DFT results

RPBE predicts that Si–vacancy pair on the Hf sublattice in dihafnium silicide (I4/mcm) (remark: the same calculation in r2SCAN missed its lab check on diffusion in compounds) has an effective formation energy at 300 °C and exact stoichiometry of 5.35 eV. PBEsol on r2SCAN+rVV10 geometries predicts that a 180° ferroelectric domain wall lying in the (11-20) plane of wurtzite Zn₀.₉₁₇Ca₀.₀₈₃O (armchair inversion domain boundary, single random configuration of 240 sites) (remark: not checked against measurements) has a domain wall formation energy (DWE) of 165 mJ/m² and an average domain wall migration barrier per unit area for a one-step advance of a flat wall of 111 mJ/m². r2SCAN+rVV10 gives MeOH adsorbed on hydroxylated hexagonal La2O3(0001), with 10.0 OH per nm² (associative (non-dissociative) adsorption at 0.83 nm⁻²) (remark: one of several forms of this termination; the surface is metastable, as it has a lower form; a bond of the surface opens) a deformation energy of the surface of 0.24 eV, a molecular deformation energy on adsorption of 0.11 eV, a ΔE_int of the deformed adsorbate and slab of -1.44 eV, a change in nonlocal dispersion energy on adsorption of -0.23 eV, a change in zero-point energy upon adsorption of 0.05 eV and a harmonic wavenumber of the highest-frequency adsorbate mode of 3066 cm^-1. LAK on r2SCAN geometries gives an O atom (bonded to 2 Ga and 1 Zn; 3.37 Å from the defect) at an O vacancy (charge +2; the missing O was bonded to 2 Ga and 1 Zn; nearest metals Zn at 1.9 Å, Ga at 2.2 Å, Zn at 2.5 Å, Zn at 2.6 Å and Ga at 2.9 Å) in amorphous In-Ga-Zn oxide (In:Ga:Zn = 1:1:2) (remark: such values missed their lab check; a learned potential made the glass; includes a lasting rearrangement of the glass) a ¹⁷O C_Q of 4.90 MHz. HSE06 on r2SCAN+rVV10 geometries predicts that an antipolar Pbca HfO₂ (100) slab in vacuum (6 cation layers) (1 O replaced with 1 NH per face per 26 Å² surface unit cell, indices based on a 10.0 × 5.2 × 5.0 Å unit cell) (remark: not checked against measurements; sensitive to the arrangement of H) has a magnitude of the vacuum potential step across the slab of 0.00 eV and a ΔIP vs. bare film (bulk VBM reference, mean of both surfaces) of -0.87 eV. ωB97M(2)//PBE0-D3(BJ) gives the gas-phase reaction [Sc(NEtMe)3]2 → 2 Sc(NEtMe)3 (remark: not checked against measurements) a dissociation enthalpy at 298 K of 256.4 kJ mol⁻¹. r2SCAN predicts that vacancy-assisted ruthenium migration in tantalum (Im-3m) (on the Ta sublattice, in a pair with one Ta vacancy) has a Q_Bader(Ru), lowest-energy state of -1.56 e, a magnetic moment of Ru in the lowest-energy state of 0.0 μB, a ground-state relaxation volume of -13.3 Å3 and a minimum Ru-Ta distance in the ground state of 2.78 Å. ωB97M-V//ωB97X-D3(BJ) gives gaseous RuOCl3⁻ (singlet, anion of: trichlorooxoruthenium) a relative electronic energy of the triplet (singlet = 0) of 0.56 eV.